Calculated properties

Calculations on Bi$_{2}$In$_{4}$Li$_{2}$SSe$_{3}$ (space group #5) with r2SCAN yield a ρ$_{calc}$ of 5.466 g cm⁻³, an average nearest-neighbor distance ⟨d$_{NN}$⟩ of 2.604 angstrom, a unit-cell edge length a of 6.265 angstrom, a length of lattice vector b of 17.96 angstrom, a unit-cell parameter c of 6.265 angstrom and a β (conventional cell) of 90.29 °.
Calculations on In$_{2}$La$_{3}$Zn (space group #164) with PBEsol yield a density of states N(E) averaged over approximately E$_{F}$ ± 0.4 eV of 0.891 states/eV per atom, a G$_{VRH}$ of 19.71 GPa, a VRH Young's modulus of 52.47 GPa, a C$_{11}$ of 87.48 GPa, a C$_{12}$ of 37.25 GPa and a C$_{13}$ of 29.89 GPa.
Calculations on the (10$\bar{1}$0) surface of hafnium mononitride (space group #194) (film 8.1 angstroms in thickness) with r2SCAN yield a surface energy γ of 2.2 J/m2.
With HSE06, we obtain for CdHgMg$_{3}$SeTe$_{4}$ (space group #8) an avg. distance from Cd to its 4 NNs of 2.830 angstrom and an avg. distance from Mg to its 4 NNs of 2.758 angstrom.
With v2-sregTM, we obtain for Ga$_{2}$HfY$_{2}$ (space group #127) (remark: doubtful) a density of states N(E) averaged over approximately E$_{F}$ ± 0.2 eV of 0.734 states/eV per atom.
Calculations on Mo$_{2}$Te$_{8}$VW (space group #187) with LDA (remark: doubtful: the moment doesn't fit the electron count, so bands are partly filled on this k-mesh) yield a highest spin moment of any atom of 0.772 μ_B.
Calculations on Au$_{3}$CsRb$_{2}$Sb$_{2}$ (space group #12) with HSE06 yield a strong-absorption onset (α = 10 μm⁻¹) of 2.167 eV, a reflectance (589 nm) of 37.24 %, a RI at 589 nm of 4.097, an extinction coefficient at 589 nm of 0.368, a RI at 193 nm of 1.278 and an extinction coefficient at 193 nm of 1.444.
Calculations on the (100) surface of WRh8 (space group I4/mmm) (8.1 Å film) with r2SCAN yield a surface energy γ of 2.7 J/m2.